Crystal; System; Functional; Remark; Result
a-InGaZnO4 model prepared by cooling at 3 K/ps; "In atom (bonded to 5 O; 3.34 Å from the defect) at interstitial H (charge -1; as H on metal; nearest metals Ga at 1.7 Å, Zn at 1.8 Å, Ga at 2.5 Å, In at 2.9 Å and In at 3.2 Å)"; HSE06 on r2SCAN geometries; "such values missed their lab check, which had only other elements; a learned potential made the glass; usually not the lowest form at this charge"; QCC C_Q for In-115 357 MHz
amorphous In-Ga-Zn oxide (In:Ga:Zn = 5:1:3); "In atom (bonded to 4 O; to 5 O without the defect; 2.49 Å from the defect) at an O vacancy (charge +2; the missing O was bonded to 4 In; nearest metals In at 2.1 Å, In at 2.4 Å, In at 2.5 Å, In at 2.6 Å and Zn at 3.7 Å)"; DFT-r2SCAN; "such values missed their lab check, which had only other elements; a learned potential made the glass"; "QCC C_Q for In-115 308 MHz; electric field gradient asymmetry parameter 0.45"
amorphous In-Ga-Zn oxide (In:Ga:Zn = 1:3:2); "In atom (bonded to 5 O; 2.88 Å from the defect) at interstitial H (charge -1; as a hydroxyl; nearest metals Ga at 2.4 Å, Ga at 2.5 Å, Zn at 2.6 Å, Zn at 2.7 Å and In at 2.8 Å)"; LAK on r2SCAN geometries; "such values missed their lab check, which had only other elements; a learned potential made the glass; metals trap two of the electrons, and in HSE06 such forms are almost never as stable as charge +1"; QCC C_Q for In-115 80 MHz
non-crystalline In–Ga–Zn oxide with [In]:[Ga]:[Zn] = 4:1:1; In atom (bonded to 6 O at 2.11 to 2.24 Å), defect-free, quenched sample 1; HSE06 on r2SCAN geometries; "such values missed their lab check, which had only other elements; a learned potential made the glass"; QCC C_Q for In-115 132 MHz
amorphous-phase In2O3; In atom (bonded to 6 O at 2.10 to 2.30 Å) (the lower in coupling of 2 such), defect-free, quenched sample 1; HSE06 on r2SCAN geometries; "such values missed their lab check, which had only other elements; a learned potential made the glass"; QCC C_Q for In-115 -225 MHz
non-crystalline In–Ga–Zn oxide with [In]:[Ga]:[Zn] = 3:1:2; "In atom (bonded to 4 O and 1 H; to 5 O without the defect; 1.87 Å from the defect) at an O vacancy holding one H (charge -1; as H on metal; the missing O was bonded to 4 In; nearest metals In at 1.9 Å, In at 2.0 Å, In at 2.3 Å, In at 2.3 Å and Ga at 3.5 Å)"; HSE06 on r2SCAN geometries; "such values missed their lab check, which had only other elements; a learned potential made the glass; metals trap two of the electrons, and in HSE06 such forms are almost never as stable as charge +1"; QCC C_Q for In-115 -101 MHz
non-crystalline In–Ga–Zn oxide with [In]:[Ga]:[Zn] = 4:2:3; "In atom (bonded to 5 O; 3.80 Å from the defect) at interstitial H (charge -1; as a hydroxyl; nearest metals Zn at 2.4 Å, Zn at 2.4 Å, Ga at 2.5 Å, Zn at 2.6 Å and Ga at 2.8 Å)"; DFT-r2SCAN; "such values missed their lab check, which had only other elements; a learned potential made the glass; it may ionize in a larger cell; metals trap two of the electrons, and in HSE06 such forms are almost never as stable as charge +1"; "QCC C_Q for In-115 86 MHz; electric field gradient asymmetry parameter 0.65"
non-crystalline In–Ga–Zn oxide with [In]:[Ga]:[Zn] = 10:1:1; "In atom (bonded to 4 O; to 5 O without the defect; 2.71 Å from the defect) at an O vacancy (charge +2; the missing O was bonded to 3 In and 1 Zn; nearest metals Zn at 2.3 Å, In at 2.3 Å, In at 2.4 Å, In at 2.7 Å and Zn at 3.1 Å)"; LAK on r2SCAN geometries; "such values missed their lab check, which had only other elements; a learned potential made the glass"; QCC C_Q for In-115 262 MHz
non-crystalline In–Ga–Zn oxide with [In]:[Ga]:[Zn] = 2:1:1; In atom (bonded to 5 O at 2.06 to 2.35 Å), defect-free, quenched sample 4; LAK on r2SCAN geometries; "such values missed their lab check, which had only other elements; a learned potential made the glass"; QCC C_Q for In-115 -283 MHz
a-InGaO (In:Ga = 1:1); "In atom (bonded to 7 O; 3.23 Å from the defect) at interstitial H (charge +1; as a hydroxyl; nearest metals Ga at 2.3 Å, Ga at 2.3 Å, Ga at 2.5 Å, Ga at 2.9 Å and In at 3.2 Å)"; HSE06 on r2SCAN geometries; "such values missed their lab check, which had only other elements; a learned potential made the glass"; QCC C_Q for In-115 -241 MHz
non-crystalline In–Ga–Zn oxide with [In]:[Ga]:[Zn] = 3:1:1; In atom (bonded to 6 O at 2.06 to 2.28 Å), defect-free, quenched sample 4; r2SCAN with semicore states; "such values missed their lab check, which had only other elements; a learned potential made the glass"; QCC C_Q for In-115 242 MHz
amorphous In-Ga oxide (In:Ga = 2:1); "In atom (neighbours O at 2.10, 2.12, 2.13 and 2.23 Å; H at 1.79 Å; nearest metal In at 3.27 Å; 1.79 Å from the defect) at an O vacancy holding one H (charge -1; as H on metal; the missing O was bonded to 2 In and 1 Ga; nearest metals In at 1.8 Å, In at 2.2 Å, Ga at 2.9 Å, Ga at 3.2 Å and Ga at 3.2 Å)"; LAK on r2SCAN geometries; "such values missed their lab check, which had only other elements; a learned potential made the glass; it may ionize in a larger cell; metals trap two of the electrons, and in HSE06 such forms are almost never as stable as charge +1"; "QCC C_Q for In-115 -199 MHz; electric field gradient asymmetry parameter 0.59"
non-crystalline In–Ga–Zn oxide with [In]:[Ga]:[Zn] = 2:2:1; "In atom (bonded to 6 O; 3.49 Å from the defect) at interstitial H (charge -1; as H on metal; nearest metals In at 1.9 Å, In at 2.0 Å, Ga at 2.6 Å, Ga at 3.1 Å and In at 3.1 Å)"; LAK on r2SCAN geometries; "such values missed their lab check, which had only other elements; a learned potential made the glass; usually not the lowest form at this charge"; QCC C_Q for In-115 214 MHz
a-InZnO (In:Zn = 5:1); "In atom (neighbours O at 2.03, 2.09, 2.11, 2.26 and 2.28 Å; nearest metal In at 2.99 Å; 2.39 Å from the defect) at interstitial H (charge +1; as a hydroxyl; nearest metals In at 2.4 Å, Zn at 2.5 Å, In at 2.6 Å, Zn at 2.9 Å and In at 3.2 Å)"; DFT-r2SCAN; "such values missed their lab check, which had only other elements; a learned potential made the glass"; "QCC C_Q for In-115 313 MHz; electric field gradient asymmetry parameter 0.29"
amorphous In-Ga-Zn oxide (In:Ga:Zn = 2:1:2); "In atom (bonded to 6 O; 3.56 Å from the defect) at interstitial H (charge -1; as a hydroxyl; nearest metals Ga at 2.3 Å, In at 2.4 Å, In at 2.6 Å, Zn at 2.7 Å and In at 2.9 Å)"; DFT-r2SCAN; "such values missed their lab check, which had only other elements; a learned potential made the glass; metals trap two of the electrons, and in HSE06 such forms are almost never as stable as charge +1"; "QCC C_Q for In-115 138 MHz; electric field gradient asymmetry parameter 0.17"
a-InGaO (In:Ga = 3:1); "In atom (bonded to 6 O; 2.93 Å from the defect) at interstitial H (charge +1; as a hydroxyl; nearest metals In at 2.4 Å, Ga at 2.6 Å, In at 2.7 Å, In at 2.9 Å and Ga at 3.2 Å)"; DFT-r2SCAN; "such values missed their lab check, which had only other elements; a learned potential made the glass"; "QCC C_Q for In-115 279 MHz; electric field gradient asymmetry parameter 0.43"